First-principles data

Crystal	Symmetry	System	Method	Remark	Result
homoepitaxial Ru adatom at the A step of Ru(0001) (square microfacet, Sn in every third edge site)	-	-	PBEsol	the same calculation in r2SCAN+rVV10 missed its lab check on barriers; the adatom is metastable, as it's lower once it enters or rearranges the surface; functionals disagree on its spin; the added element's arrangement is assumed	Ehrlich–Schwöbel barrier via atomic exchange (saddle-point energy at the step minus that on the terrace) -0.058 eV
amorphous multicomponent oxide with In, Ga and Zn cations in a mole ratio of 1:4:1	-	O atom (bonded to 3 Ga; 3.33 Å from the defect) at interstitial H (charge -1; as a hydroxyl; nearest metals Zn at 2.4 Å, Ga at 2.4 Å, Ga at 2.4 Å, Ga at 2.5 Å and Ga at 2.7 Å)	HSE06 on r2SCAN geometries	such values missed their lab check; a learned potential made the glass; metals trap two of the electrons, and in HSE06 such forms are almost never as stable as charge +1; includes a lasting rearrangement of the glass	¹⁷O C_Q 5.55 MHz
decomposition of AlH(CH3)2* to Al(CH3)2* + H* on the Al/Co termination of CoAl(110) in the presence of preadsorbed aluminum (14.3 atoms/nm²)	-	0.91 nm² cell	RPBE//rev-vdW-DF2	-	energy of the activated complex relative to the reactant in the gas phase -1.02 eV; ΔEa,app (covered − clean), with gas-phase reference states 0.77 eV
F/Rh(110) (single adatom)	-	-	transition-state theory on r2SCAN+rVV10 with PBEsol's prefactor	this method missed its lab check on barriers; the slab's magnetism may be an artefact	single-path hopping rate in the second most favourable direction at 25 °C 2.3e+09 s⁻¹; single-path hopping rate in the second most favourable direction at 100 °C 1e+10 s⁻¹; single-path hopping rate in the second most favourable direction at 250 °C 5.4e+10 s⁻¹; single-path hopping rate in the second most favourable direction at 400 °C 1.4e+11 s⁻¹
perovskite SrZrO3 with 2 Er substituting for Zr and 1 O vacancy per 8 formula units	-	lowest arrangement found, stress-free, space group Pm, pseudocubic axes a ≤ b ≤ c, single domain at 0 K and fixed strain	r2SCAN+rVV10 with PBEsol's Born charges and ε∞	this method missed its lab check; the cell is polar, so this may be a frozen ferroelectric's response	mean static relative permittivity 30.3; total (electronic + ionic) dielectric constant along a 35.5; static permittivity in the b direction 27.4; static dielectric constant along c 27.9
non-crystalline Al2O3 layer over a non-crystalline In3GaZn2O8 underlayer	-	O atom (bonded to 1 Ga at 1.83 Å, 1 Zn at 1.84 Å and 1 In at 2.16 Å; 3.7 Å from the defect's centre; 1.8 Å into the amorphous In3GaZn2O8 from the interface) at an In vacancy with added H (charge 0; 1.7 Å into the amorphous In3GaZn2O8 from the interface) in a stack	HSE06 ΔSCF	atoms' shifts narrowly missed their lab check; one small model of the interface	O 1s BE shift (reference: mean peak position inside the amorphous In3GaZn2O8, defect absent) -0.70 eV
180° ferroelectric domain wall lying in the (31-40) plane of wurtzite CuBr	-	an IDB* with a kink every 3½ cells, whose step moves those kinks, at -3% biaxial strain across the polar axis	r2SCAN	not checked against measurements; the functionals may have ended in unlike forms of the wall	domain wall energy per unit area -32 mJ/m²
AlAu	P2_1/m	O at a vacancy of Au near Au on Al's site, replacing one 2e Al atom whose nearest neighbor is Au at 2.61 Å, cell with β = 92°	r2SCAN	not checked against measurements; may depend on the cell's size	formation energy relative to that of interstitial O next to a vacancy of Al, vacancy on the 2e Al site whose nearest neighbor is Au at 2.61 Å -1.44 eV